Computed values

1. zinc-blende gallium monoarsenide (space group F-43m), Ga_As–Ga_As pair, spin-1/2 center with charge -1 and roughly C1 symmetry: PBEsol on HSE06 geometries (remark: sensitive to the k-mesh) total spin-up minus spin-down population of the As atoms 0.50 electrons, total spin-up minus spin-down population of the Ga atoms 0.50 electrons